When cubic TcReV<sub>2</sub> (Fm-3m) is calculated with r²SCAN, the E<sub>form</sub> is -0.4 eV per atom.

When monoclinic Hf<sub>5</sub>MgN<sub>6</sub> (C2/m) is calculated with r²SCAN, the E<sub>form</sub> is -1.9 eV per atom.

When MgCdZn2Te4 (Pm) is calculated with r2SCAN+rVV10, the E<sub>form</sub> is -0.6 eV per atom.

When tetragonal SnGeO<sub>4</sub> (I4<sub>1</sub>md) is calculated with r²SCAN, the E<sub>form</sub> is -1.8 eV per atom.